Computed values

[harmonic transition-state theory on r²SCAN+rVV10//rev-vdW-DF2] surface step CH2CHCCCHCHC* + O* → CHCHCCCHCHC* + OH* on the (100) face of iridium (remark: the same calculation in rev-vdW-DF2 missed its lab check on barriers): common logarithm of the rate constant of the forward reaction in s⁻¹ per site, at 200 °C and unit coverages = 1.8, common logarithm of the rate constant of the forward reaction in s⁻¹ per site, at 300 °C and unit coverages = 3.8, common logarithm of the rate constant of the forward reaction in s⁻¹ per site, at 400 °C and unit coverages = 5.1, log₁₀(k_−1/s⁻¹), reverse step, per site with θ = 1 for each reacting adsorbate, T = 300 °C = 0.1